First-principles data

[r2SCAN meta-GGA] Ga2Ba3N4 in Pnna, no. 52: n-type DOS effective mass = 0.43 m₀, N_C (300 K) = 7e+18 per cm³, energy of the next conduction band above the lowest one = 0.48 eV, effective mass of holes = 2.8 m₀, m*_DOS,h = 5.2 m₀, effective density of states in the valence band at room temperature = 3e+20 per cm³
[r²SCAN with spin–orbit coupling] HfKCs2OF5 in I4mm, no. 107: spin-splitting energy ΔE (VB) = 0.00 meV, spin splitting Δ_CB = 0.00 meV